With HSE06, we obtain for interstitial H near the interface of HfSiO4 on Si(001) (7.9 Å into the Si from interface 2, the lower (001) face of Si against HfSiO4, bonded to 2 Si at charge +1, bonded to 1 Si at charge -1) (remark: one site in one model; a metastable level; this method missed its lab check) an ε(+1/0) − E_VBM, Si of 0.83 eV, a (+1/0) charge transition level below the CBM of Si of 0.29 eV, a defect level (+1/0) above E_V of a-HfSiO4 of 4.09 eV, an E_C − E_t (+1/0, a-HfSiO4) of 1.81 eV, an ε(0/-1) − E_VBM, Si of 0.73 eV and a (0/-1) charge transition level below the CBM of Si of 0.40 eV.
Calculations on an oxygen vacancy with F added, close to the interface between SiO2 and Si(001) (model 3) (5.6 Å into the a-SiO2 from interface 1) with HISS (remark: one site in one model; the same calculation in HSE06 missed its lab check) yield an ε(+1/0) − E_VBM, Si of 1.19 eV.